{"compound": "α-Al2O3", "space_group": "R-3c", "system": "P on Al's site, in its lowest form at each charge", "method": "DFT-HSE06", "remark": "the supercell may bias an open shell's anisotropy; it may have changed its form; not checked against measurements", "Fermi level above E_V at which the stable charge state changes between 0 and -1, at -1% strain under uniaxial stress along [100] [eV]": 6.162, "Fermi level above E_V at which the stable charge state changes between 0 and -1, at +1% strain under uniaxial stress along [100] [eV]": 5.948}